First-principles data

We ran PBEsol on a neutral native N interstitial in HfZr₂N₃ (No. 164) (24-atom cell) and found that its density of states within about 0.4 eV of the Fermi level is 0.263 states/eV per atom.
We ran PBEsol on a neutral Ta-site vacancy in TaVN (No. 129) (24-atom cell, from the pure elements) and found that its formation energy is 2.97 eV.
We ran r2SCAN on TaAsP (100) (No. 12) (11.9 Å film) and found that its calculated band gap is 0.00 eV.
When the (010) surface of monoclinic HfO2 (P21/c) (5.2 Å film) is calculated with PBE, the ionization energy is 3.90 eV.
We ran r2SCAN on Al4SbAs3 (P-43m) and found that its bulk modulus is 70 GPa.
We ran r2SCAN on Mg2CdHg3S6 (Cm) and found that its calculated band gap is 0.96 eV.
We ran SevenNet-0 (machine-learned potential) on a neutral N-site vacancy (site 1 of 3) in GaAl₅N₆ (No. 157) (36-atom cell, from the pure elements) and found that its formation energy is 6.02 eV.
We ran PET-OMat-S (machine-learned potential) on fcc nickel (001) (21.1 Å film) and found that its surface energy is 2.44 J/m². Measurements on Ni (Fm-3m) find a mean surface energy of 2.28 J/m².
When PtNiSi₂ (010) (No. 31) (16.2 Å film) is calculated with PBE, the mean distance to the nearest neighbour is 2.353 Å, the distance between the film's outermost nuclei is 15.15 Å and the shortest distance between two atoms is 2.304 Å.
When a neutral N-site vacancy (site 2 of 3) in Hf₅ZrN₆ (No. 187) (48-atom cell, from the pure elements) is calculated with PBE (remark: doubtful), the formation energy is 3.43 eV.
When Al2TaNbO8 (P2) is calculated with PBEsol, the electron effective mass is 2.41 electron masses.
When Se₂SiO₆ (No. 14) is calculated with LDA, the volume is 12.3 Å³ per atom.
When substitutional Fe on the Ni site in PtNiCuAl₃ (No. 160) (1 in 4) is calculated with PBEsol, the substitution energy is 0.59 eV.
When a neutral N-site vacancy (next to 3 Ge and 1 Si) in SnGe₄SiN₈ (No. 12) (28-atom cell) is calculated with PBEsol, the calculated gap between filled and empty levels is 0.000 eV.
We ran PBE0@PBE on Cd₂ZnS₂Se (112̄0) (No. 156) (6.2 Å film) and found that its ionization energy is 6.89 eV.
We ran MACE-MPA-0 (machine-learned potential) on Co2NiRuSi8 (Pmm2) and found that its bulk modulus is 177 GPa.